Relaxed structures from a DFT study of SiH3N(CH3)2 adsorbed on Si-terminated Mo3Si(110) precovered with 14.8 F per nm²

They can include metastable forms and reference structures, such as a clean host or a free molecule. Learned potentials proposed many of the starting structures, and made any amorphous part.

A slab (C2F20H9Mo48NSi25), relaxed in rev-vdW-DF2 with the first 32 atoms held:
105
Lattice="11.9807 0 0 -3.9936 11.2955 0 0 0 25" pbc="T T F"
Si 5.99 0 6
Si 9.984 1.412 6
Si 1.997 2.824 6
Si 5.99 4.236 6
Si -1.997 5.648 6
Si 1.997 7.06 6
Si 5.99 8.472 6
Si -1.997 9.884 6
Mo 0.499 0.706 6.865
Mo 3.494 0.706 6.865
Mo -0.499 3.53 6.865
Mo 8.486 3.53 6.865
Mo 4.493 6.354 6.865
Mo 7.488 6.354 6.865
Mo 0.499 9.178 6.865
Mo 3.494 9.178 6.865
Mo 7.987 0.706 7.729
Mo 5.99 2.118 7.729
Mo 3.994 3.53 7.729
Mo 1.997 4.942 7.729
Mo 0 6.354 7.729
Mo -1.997 7.766 7.729
Mo 7.987 9.178 7.729
Mo 5.99 10.589 7.729
Mo 1.498 2.118 8.594
Mo 10.483 2.118 8.594
Mo 6.489 4.942 8.594
Mo 9.485 4.942 8.594
Mo 2.496 7.766 8.594
Mo 5.491 7.766 8.594
Mo -1.498 10.589 8.594
Mo 1.498 10.589 8.594
Si 0.007 0.006 9.447
Si 4 1.428 9.422
Si 7.963 2.827 9.43
Si 0.024 4.234 9.429
Si 3.987 5.632 9.422
Si 7.981 7.053 9.448
Si 0.014 8.453 9.409
Si 3.979 9.902 9.408
Mo -2.536 9.131 10.278
Mo 6.531 9.224 10.276
Mo 9.439 0.648 10.395
Mo 6.519 0.769 10.373
Mo 5.458 3.484 10.401
Mo 2.529 3.575 10.4
Mo 1.469 6.291 10.373
Mo -1.451 6.412 10.395
Mo 9.983 3.53 11.025
Mo -0.075 2.09 11.122
Mo 8.065 4.972 11.126
Mo 4.025 7.77 11.075
Mo -0.03 10.586 11.075
Mo 1.976 0.727 11.175
Mo 6.011 6.333 11.177
Mo 1.996 9.177 11.17
Mo 4.456 1.891 11.97
Mo 7.516 2.245 11.987
Mo 0.471 4.816 11.988
Mo 3.529 5.167 11.97
Mo 8.429 7.83 12.028
Mo -0.456 7.985 11.962
Mo 4.449 10.369 11.96
Mo 7.547 10.527 12.024
Si 6.007 8.437 12.824
Si -2.012 9.921 12.828
Si 2.031 7.654 13.208
Si 1.958 10.698 13.207
Si 10.54 1.756 13.274
Si 9.421 5.308 13.288
Si 1.912 1.973 13.366
Si 6.07 5.081 13.364
F 5.889 1.111 13.549
F 2.092 5.945 13.55
F 8.883 1.723 13.681
F 1.417 3.545 13.709
F 6.569 3.51 13.71
F -0.901 5.335 13.68
F 10.836 0.228 13.942
F 3.516 2.259 13.918
F 4.466 4.788 13.915
F 0.458 7.677 13.938
F 3.541 10.683 13.93
F 9.128 6.835 13.953
F 5.748 8.331 14.429
F -1.741 10.035 14.425
F 10.993 2.627 14.545
F 2.88 8.039 14.516
F 1.132 10.308 14.527
F 8.97 4.429 14.551
F 1.375 1.274 14.7
F 6.598 5.782 14.7
H 6.898 1.578 16.175
H 4.437 9.297 16.303
H 6.651 10.306 16.354
H 9.103 2.572 16.696
H 3.014 10.268 16.765
H 10.83 0.715 16.858
N 4.861 11.278 16.881
C 4.068 10.067 17
Si 8.097 1.543 17.061
C 6.288 11.079 17.053
H 4.122 9.647 18.025
H 6.532 10.735 18.078
H 7.63 1.775 18.468

A slab (C2F20H9Mo48NSi25), relaxed in rev-vdW-DF2 with the first 32 atoms held:
105
Lattice="11.9807 0 0 -3.9936 11.2955 0 0 0 27.5" pbc="T T F"
Si 5.99 0 6
Si 9.984 1.412 6
Si 1.997 2.824 6
Si 5.99 4.236 6
Si -1.997 5.648 6
Si 1.997 7.06 6
Si 5.99 8.472 6
Si -1.997 9.884 6
Mo 0.499 0.706 6.865
Mo 3.494 0.706 6.865
Mo -0.499 3.53 6.865
Mo 8.486 3.53 6.865
Mo 4.493 6.354 6.865
Mo 7.488 6.354 6.865
Mo 0.499 9.178 6.865
Mo 3.494 9.178 6.865
Mo 7.987 0.706 7.729
Mo 5.99 2.118 7.729
Mo 3.994 3.53 7.729
Mo 1.997 4.942 7.729
Mo 0 6.354 7.729
Mo -1.997 7.766 7.729
Mo 7.987 9.178 7.729
Mo 5.99 10.589 7.729
Mo 1.498 2.118 8.594
Mo 10.483 2.118 8.594
Mo 6.489 4.942 8.594
Mo 9.485 4.942 8.594
Mo 2.496 7.766 8.594
Mo 5.491 7.766 8.594
Mo -1.498 10.589 8.594
Mo 1.498 10.589 8.594
Si 4.006 1.419 9.424
Si 7.967 2.796 9.408
Si 0.023 4.242 9.409
Si 3.991 5.628 9.415
Si 0.014 8.46 9.432
Si 4.003 9.894 9.425
Si 7.966 11.291 9.414
Si 7.956 7.07 9.456
Mo -1.457 6.402 10.349
Mo -2.509 9.127 10.271
Mo 9.403 0.648 10.416
Mo 6.524 0.759 10.403
Mo 5.448 3.467 10.404
Mo 2.528 3.579 10.394
Mo 1.458 6.281 10.39
Mo 6.539 9.249 10.404
Mo 3.995 7.75 11.042
Mo 1.977 0.714 11.116
Mo -0.041 2.123 11.063
Mo 9.974 3.549 11.058
Mo 8 4.929 11.051
Mo 2.005 9.158 11.137
Mo -0.005 10.585 11.117
Mo 5.986 6.298 11.198
Mo 4.397 1.899 11.983
Mo 7.578 2.336 11.983
Mo 0.38 4.767 11.98
Mo 3.528 5.154 11.963
Mo 8.603 7.699 12.022
Mo -0.5 7.92 11.991
Mo 4.354 10.41 12.011
Mo 7.643 10.771 11.983
Si 6.134 8.311 12.743
Si -2.001 9.885 12.826
Si 9.796 5.589 12.929
Si 10.336 1.854 13.172
Si 2.11 7.724 13.241
Si 1.652 10.873 13.186
Si 1.762 2.043 13.284
Si 6.066 5.082 13.411
F 2.313 6.055 13.621
F 5.626 1.259 13.676
F 1.351 3.643 13.68
F 6.751 3.581 13.737
F 10.692 0.297 13.827
F 8.719 1.741 13.759
F -0.639 5.436 13.76
F 5.27 9.309 13.8
F 3.265 10.868 13.816
F 3.337 2.266 13.89
F 4.479 4.595 13.862
F 0.555 7.711 13.937
F 7.3 8.014 13.947
F 9.019 5.193 14.304
F 10.835 2.726 14.427
F -1.816 10.096 14.424
F 2.932 8.213 14.537
F 0.958 10.346 14.534
F 1.163 1.329 14.584
F 6.374 5.787 14.814
H 5.072 7.59 16.056
H 4.973 9.261 16.677
C 5.002 8.205 16.971
H 1.277 8.392 17.111
H 3.644 5.807 17.21
H 2.838 10.243 17.507
H 5.924 8.025 17.554
N 3.831 7.853 17.749
Si 2.434 8.875 17.929
C 3.754 6.45 18.106
H 4.674 6.131 18.628
H 2.9 6.262 18.771
H 2.006 8.851 19.359

A slab (F20Mo48Si24), relaxed in rev-vdW-DF2 with the first 32 atoms held:
92
Lattice="11.9807 0 0 -3.9936 11.2955 0 0 0 25" pbc="T T F"
Si 5.99 0 6
Si 9.984 1.412 6
Si 1.997 2.824 6
Si 5.99 4.236 6
Si -1.997 5.648 6
Si 1.997 7.06 6
Si 5.99 8.472 6
Si -1.997 9.884 6
Mo 0.499 0.706 6.865
Mo 3.494 0.706 6.865
Mo -0.499 3.53 6.865
Mo 8.486 3.53 6.865
Mo 4.493 6.354 6.865
Mo 7.488 6.354 6.865
Mo 0.499 9.178 6.865
Mo 3.494 9.178 6.865
Mo 7.987 0.706 7.729
Mo 5.99 2.118 7.729
Mo 3.994 3.53 7.729
Mo 1.997 4.942 7.729
Mo 0 6.354 7.729
Mo -1.997 7.766 7.729
Mo 7.987 9.178 7.729
Mo 5.99 10.589 7.729
Mo 1.498 2.118 8.594
Mo 10.483 2.118 8.594
Mo 6.489 4.942 8.594
Mo 9.485 4.942 8.594
Mo 2.496 7.766 8.594
Mo 5.491 7.766 8.594
Mo -1.498 10.589 8.594
Mo 1.498 10.589 8.594
Si 0.007 0.006 9.449
Si 4 1.428 9.422
Si 7.963 2.827 9.431
Si 0.024 4.233 9.43
Si 3.987 5.632 9.421
Si 7.98 7.054 9.449
Si 0.015 8.453 9.41
Si 3.978 9.902 9.41
Mo -2.536 9.132 10.278
Mo 6.53 9.224 10.278
Mo 9.438 0.647 10.394
Mo 6.518 0.768 10.371
Mo 5.458 3.485 10.399
Mo 2.53 3.576 10.399
Mo 1.469 6.291 10.372
Mo -1.452 6.413 10.394
Mo 9.984 3.53 11.025
Mo -0.077 2.088 11.124
Mo 8.066 4.972 11.125
Mo 4.024 7.769 11.071
Mo -0.031 10.585 11.072
Mo 1.976 0.728 11.174
Mo 6.011 6.332 11.173
Mo 1.996 9.176 11.177
Mo 4.46 1.89 11.968
Mo 7.512 2.243 11.988
Mo 0.473 4.816 11.987
Mo 3.529 5.17 11.968
Mo 8.428 7.833 12.029
Mo -0.459 7.986 11.962
Mo 4.452 10.369 11.961
Mo 7.546 10.524 12.029
Si 6.005 8.43 12.829
Si -2.011 9.926 12.828
Si 2.023 7.666 13.227
Si 1.97 10.692 13.223
Si 10.549 1.758 13.295
Si 9.42 5.305 13.295
Si 1.92 1.977 13.366
Si 6.069 5.085 13.366
F 5.897 1.108 13.544
F 2.092 5.954 13.545
F 8.889 1.73 13.675
F 1.425 3.549 13.702
F 6.565 3.512 13.701
F -0.901 5.333 13.676
F 10.838 0.227 13.945
F 3.524 2.264 13.911
F 4.465 4.799 13.912
F 9.132 6.836 13.946
F 0.448 7.677 13.94
F 3.546 10.679 13.938
F 5.722 8.318 14.419
F -1.729 10.037 14.419
F 2.876 8.049 14.525
F 1.117 10.308 14.521
F 11.002 2.639 14.55
F 8.968 4.425 14.552
F 1.38 1.273 14.69
F 6.611 5.788 14.691
